Calculated properties

GaAlBAs3 (P3m1), In substituting for Ga, 1 in 9 by DFT (PBE) → substitution energy E$_{sub}$ 0.8 eV
HfSiO$_{4}$ (F$\bar{4}$3m, no. 216), Al atom occupying a Hf lattice site, site fraction 1/4 by SevenNet-0 (machine-learned potential) → substitution energy E$_{sub}$ 3.2 eV